Within rev-vdW-DF2, the band of the Mo-Cl stretch of Cl bonded to Mo (mixed with the skeletal bend at Si bonded to four O; skeletal bend at Mo bonded to four Cl and two O; 2 modes per cell) at the reacting site before the step O-H* + O-MoCl4* → (O)2MoCl3* + HCl (earlier: MoCl5 binds at O-H and loses Cl as HCl) on amorphous SiO2 with 4.1 OH per nm² (1.5 nm² cell) (remark: such values missed their lab check in r2SCAN+rVV10; one small patch, and a learned potential made the glass; less sure, as it couples to atoms that were held) is found to have a harmonic band position averaged over modes with intensities as weights of 414 cm^-1.
The reaction Ru(EtCp)2 → C14H17Ru* + H* (by C-H scission; Ru(EtCp)2 = bis(ethylcyclopentadienyl)ruthenium) on bare ruthenium(0001) (1.01 nm² cell, gas at 10 Pa) was studied in transition-state theory on optB88-vdW//r2SCAN+rVV10 (remark: r2SCAN+rVV10 missed its lab check on sticking probabilities; a higher saddle may lie on the way; crowded by its periodic images; the adsorbed molecule has a nearly broken bond), where its Arrhenius activation energy for reaction from the adsorbed state (250 °C) equals 0.33 eV and its log k (base 10, k in s⁻¹) for the surface reaction from the adsorbed state at 250 °C equals 9.8.